| compound | system | theory | ⁶⁹Ga quadrupole coupling constant [MHz] | Voronoi spin population of the atom [electrons] |
|---|---|---|---|---|
| GaN | Sn-Cd pair (Sn_Ga–Cd_Ga), charge +1, spin 1/2, about Cs symmetry, nucleus: Ga with 4 N at 1.93 to 1.95 Å, 1.95 Å from the atom with the most spin | DD-PBE0 on HSE06 geometries | 13.6 | -0.005 |